When a Si dangling bond (backed by two N and one O) with an added NH₂ near the Si₄O₅N₂/Si(001) interface (in the amorphous Si₄O₅N₂, 4.1 Å away from interface 1) is calculated with HISS (remark: one site in one model; the site was built around H, so may be tight; a lower structure may be missing; the passivant also bonds to other atoms; not checked against measurements), the passivation reaction energy (negative if exothermic) exchanging atoms with N2 molecules and H2 molecules (Fermi level at mid-gap of Si) is -1.49 eV and the passivation reaction energy (negative if exothermic) from NH3, releasing 1/2 H2 (Fermi level at mid-gap of Si) is -0.26 eV.